First-principles data

| formula | space group | method | elastic constant C11 [GPa] | elastic constant C12 [GPa] | elastic constant C13 [GPa] | elastic constant C33 [GPa] | elastic constant C44 [GPa] | elastic constant C66 [GPa] |
|---|---|---|---|---|---|---|---|---|
| Fe2Rh | I4/mmm | r²SCAN | 292 | 157 | 159 | 278 | 119 | 112 |